First-principles data

Compound & Symmetry & Method & Remark & MgRh$_2$O$_4$–CaRh$_2$O$_4$ mixing energy (Fd-3m endmembers as reference) [meV per atom] \\
\hline
Ca1 Mg1 O8 Rh4 & F-43m, #216 & AM05 & doubtful: it includes the strain energy of another functional's geometry & 14.29 \\